Simulation summary

hydroxylated wurtzite ZnO(0001) with 5.6 bridging OH/nm², reaction OH* + AcOH → OAc* + H2O (surface group's replacement), 1.08 nm² surface cell by rev-vdW-DF2//r2SCAN+rVV10 (remark: not checked against measurements; the polar slab has an unscreened field; the product isn't quite the equation's) -> reaction energy from separated reactants to separated products -0.83 eV, E_rxn with the gaseous product still adsorbed, relative to the separated reactants -1.91 eV, product desorption energy 1.08 eV
the reaction IrO(EtCp)* → Ir(EtCp)* + O* on Ir(100) by optB88-vdW//rev-vdW-DF2 (remark: this method puts whole depositions too far uphill; an adsorbate's ring lies on the surface, and has nearly left its metal) -> energy change of the surface reaction, each species adsorbed on its own -0.49 eV
Cl-terminated m-HfO2(-111) (9.2 Cl nm⁻²), ligand transfer Cl* + HCOOH → HCOO* + HCl, which hands HCOO to a top Hf atom (originally bonded to 4 O and 3 Cl), 1.31 nm² surface cell by rev-vdW-DF2//r2SCAN+rVV10 (remark: not checked against measurements; a far lower form of the product probably exists; includes the strain of a crowded layer) -> energy change from the separated reactants to the products as adsorbed, desorption not included 0.39 eV
α-cristobalite SiO2(101) with 4.9 single silanols per nm², etch step (*CH2)SiF(CH3)2 + HF(g) + NH3(g) → *CH3 + NH3(g) + SiF2(CH3)2(g) (HF breaking the last Si-C back bond, with NH3 as the proton's relay), 1.63 nm² cell by r2SCAN+rVV10 (remark: not checked against measurements) -> reaction energy from separated reactants to separated products -1.16 eV, energy of reaction from infinitely separated reactants to surface-bound products prior to desorption -2.25 eV, ΔE for desorbing both volatile reaction products 1.09 eV
Cu(P(CH3)3)(ads) → Cu(ads) + P(CH3)3(ads) on θ-CuAl2(101) (Al/Cu-terminated) by optB88-vdW//rev-vdW-DF2 (remark: this method puts whole depositions too far uphill) -> energy change of the surface reaction, each species adsorbed on its own 0.30 eV
surface reaction Si2H6(ads) → 2 SiH3(ads) on Si-terminated Mo3Si(110) with 3.0 CO per nm² coadsorbed, surface cell area 1.35 nm² by optB88-vdW//rev-vdW-DF2 (remark: not checked against measurements; an adsorbate has partly split) -> energy change of the surface reaction, each species adsorbed on its own -0.52 eV
reaction CO* → C* + O* on Ru/Si-terminated CsCl-type RuSi(110) precovered with 6.2 CO per nm², surface cell area 0.97 nm² by RPBE//rev-vdW-DF2 (remark: not checked against measurements) -> energy change of the surface reaction, each species adsorbed on its own 0.78 eV
the reaction CH3C(CH2)NH2* → CH2C(CH2)NH2* + H* on Al/Cu-terminated η2-CuAl(001) (axes b < c < a) by rev-vdW-DF2 (remark: not checked against measurements) -> energy change of the surface reaction, each species adsorbed on its own 0.28 eV
the reaction COH* → CO* + H* on Al/Ru-terminated RuAl(110) by rev-vdW-DF2 (remark: not checked against measurements) -> energy change of the surface reaction, each species adsorbed on its own -1.07 eV
dissociation of adsorbed Si3H8 into adsorbed SiH3SiHSiH3 and H on the I-covered, Si-terminated NbSi2(10-12) surface (5.2 I nm⁻²), surface cell area 1.53 nm² by optB88-vdW//rev-vdW-DF2 (remark: not checked against measurements; an adsorbed state may be short-lived; the surface itself rearranges; the layer rearranges into a higher form than its reference, and a lower one may exist) -> energy change of the surface reaction, each species adsorbed on its own -0.42 eV
adsorbate-free W(110), reaction Pt(MeCp)Me3 → Pt(MeCp)Me2* + Me* (dissociative adsorption), 1.13 nm² surface cell by r2SCAN+rVV10 (remark: not checked against measurements) -> energy of reaction, from isolated reactants to product -5.88 eV
reaction Al(C2H5)3Cl* + TiCpCl2* → Ti(C2H5)CpCl2* + Al(C2H5)2Cl* on Al-terminated Al3Ti(110) by r2SCAN+rVV10//rev-vdW-DF2 (remark: this method puts whole depositions too far uphill; may include the slab's own magnetism; a bond is so stretched that an adsorbate may be little more than its pieces) -> energy change of the surface reaction, each species adsorbed on its own 0.50 eV
reaction Zr(N(CH3)2)3(Cp)* → Zr(N(CH3)2)3* + (Cp)* on Si-terminated ZrSi2(021) (axes c < a < b) by RPBE//rev-vdW-DF2 (remark: this method puts whole depositions too far uphill) -> energy change of the surface reaction, each species adsorbed on its own -0.03 eV
N2H4* → NH2NH* + H* on Rh(211) precovered with 5.6 Cl/nm², surface cell area 1.07 nm² by rev-vdW-DF2 (remark: not checked against measurements) -> energy change of the surface reaction, each species adsorbed on its own 0.22 eV
the reaction HfCp(NH)Cl2* → HfCpCl2* + NH* on Hf/N-terminated HfN(100) by r2SCAN+rVV10//rev-vdW-DF2 (remark: this method puts whole depositions too far uphill) -> energy change of the surface reaction, each species adsorbed on its own 1.37 eV
the reaction SiH2OCH3* → SiHOCH3* + H* on Si-terminated HfSi(210) (axes b < c < a) by RPBE//rev-vdW-DF2 (remark: not checked against measurements) -> energy change of the surface reaction, each species adsorbed on its own 0.14 eV
CH3CCH3* → CH3CCH2* + H* on the Al-terminated NiAl(100) surface by r2SCAN+rVV10//rev-vdW-DF2 (remark: not checked against measurements) -> energy change of the surface reaction, each species adsorbed on its own -0.38 eV
otherwise H-terminated Ge(001)-(2×1), reaction Si2H5* + H* → SiH2* + SiH4(g) (elimination from an adsorbed fragment; the group's SiH3 leaves with the other site's H, and its Si atom bonds to that site) at neighbouring atoms of two dimers in one row (Ge-Si2H5 and Ge-H), 2.56 nm² surface cell by r2SCAN+rVV10 (remark: not checked against measurements) -> overall reaction energy, products separated 1.08 eV, ΔE_rxn (adsorbed products, before desorption) 0.89 eV, product desorption energy 0.20 eV
bare (001) face of silicon in its (2×1) phase, reaction Si3H8(g) → SiH(SiH3)2* + H* (dissociative adsorption) at facing atoms of two dimer rows (bare Si and bare Si), 2.36 nm² supercell by HSE06-D3(BJ)//r2SCAN+rVV10 (remark: not checked against measurements; a state with two lone dangling bonds may have a lower, spin-polarized form) -> reaction energy ΔEr with respect to the isolated reactants -2.63 eV
reaction MoO(OH)Cl2* + H* → MoOCl2* + H2O* on Si-terminated Mo5Si3(110) by r2SCAN+rVV10//rev-vdW-DF2 (remark: this method puts whole depositions too far uphill; a bond is so stretched that an adsorbate may be little more than its pieces) -> energy change of the surface reaction, each species adsorbed on its own 1.00 eV
β-Si3N4(0001) with 6.0 NH2 and 6.0 NH per nm², reaction Ga-N-H* + AlCl3 → Ga-N-AlCl2* + HCl (next cycle's ligand exchange; following N-H* + GaMe3 → N-GaMe2* + CH4 and then N-GaMe2* + NH3 → N-GaMe(NH2)* + CH4 and then N-GaMe(NH2)* + NH3 → N-Ga(NH2)2* + CH4; the grafted Ga is bonded to one N and one NH2 of the surface), 1.50 nm² cell by rev-vdW-DF2//r2SCAN+rVV10 (remark: not checked against measurements; other bonds change too) -> reaction energy from separated reactants to separated products -0.68 eV, net energy change for adsorption plus surface reaction, starting from separated reactants and excluding product desorption -2.47 eV, gaseous product desorption energy 1.79 eV
HCOOH* + Cl* → HCOO* + HCl* on Mo(321) predosed to 7.2 Cl per nm², surface cell area 1.11 nm² by optB88-vdW//rev-vdW-DF2 (remark: not checked against measurements; the layer rearranges into a higher form than its reference, and a lower one may exist) -> energy change of the surface reaction, each species adsorbed on its own 1.12 eV
symmetric-dimer (2×1) reconstruction of bare diamond(100), etch step NF3(g) → F (on 1 C) + NF2 (near the surface, with no covalent bond to it) (NF3 breaking its N-F bond), 1.01 nm² surface cell by HSE06-D3(BJ)//r2SCAN+rVV10 (remark: not checked against measurements; a structure isn't fully relaxed; r2SCAN+rVV10's magnetism here may be an artefact) -> ΔE_rxn from isolated reactants to product -2.05 eV
non-crystalline silicon oxycarbide containing 9 atom % C but no H (simulation cell Si42C10O64), reaction Si-C + HBr → Si-Br + H-C of one molecule with one Si-C bond, for a single site chosen for its low-energy transition state, bond length 1.88 Å, the Si under attack bound to 2 O and 2 C and the departing C to 4 Si, Si–C–Si angles to the bond 87°, 109° and 139° by rev-vdW-DF2 on r2SCAN+rVV10 geometries (remark: the same calculation in r2SCAN+rVV10 missed its lab check on reaction energies; the glass is a bond-switching model) -> reaction energy ΔE referenced to the isolated molecule and the bare glass, negative if favorable 0.95 eV